NaSrSCl (R3m)
functional: PET-OMat-S (machine-learned potential)
K<sub>0</sub>: 25 GPa

monoclinic stannane (C2/c), at 1 GPa
functional: PET-OMat-S+D3(BJ) (machine-learned potential)
remark: without LO-TO splitting
highest phonon wavenumber at q = 0 (without LO–TO splitting): 1882 cm^-1

orthorhombic Rb<sub>4</sub>CsI<sub>5</sub> (Immm)
functional: optB88-vdW
remark: doubtful: it includes the strain energy of another functional's geometry
formation energy per atom: -1.8 eV/atom

hexagonal SnMn (P6/mmm)
functional: optB88-vdW+SOC
magnetization M: 1.1 μB/atom